DFT results

Within r²SCAN shifted to the HSE06 gap, HfZr2Pd4Sb4 [I-42m] is found to have a n(0) of 4.04, a high-frequency dielectric constant ε∞ of 16.3, a real refractive index (589 nm) of 5.46, a birefringence in the long-wavelength limit of 0.010, a Δn at 589 nm of 0.534 and a photon energy at which the direct absorption coefficient reaches 1 μm⁻¹ of 1.50 eV.
Within r²SCAN+rVV10 shifted to the HSE06 gap, SrEr2Se4 [Pnma] is found to have a n(0) of 2.49, a high-frequency dielectric constant ε∞ of 6.22, a real refractive index (589 nm) of 2.67, a birefringence in the long-wavelength limit of 0.053, a Δn at 589 nm of 0.074 and a photon energy at which the direct absorption coefficient reaches 1 μm⁻¹ of 2.96 eV.
SrNi2Ti2O7 [Fmm2] was studied in r²SCAN+U shifted to the HSE06 gap, where its n(0) equals 2.17, its high-frequency dielectric constant ε∞ equals 4.71, its real refractive index (589 nm) equals 2.24, its birefringence in the long-wavelength limit equals 0.057, its Δn at 589 nm equals 0.065 and its νd equals 23.
Within r²SCAN+U shifted to the HSE06 gap, NiMn3O8 [R-3m] is found to have a n(0) of 2.55, a high-frequency dielectric constant ε∞ of 6.50, a real refractive index (589 nm) of 2.76, a birefringence in the long-wavelength limit of 0.073, a Δn at 589 nm of 0.133 and a νd of 8.9.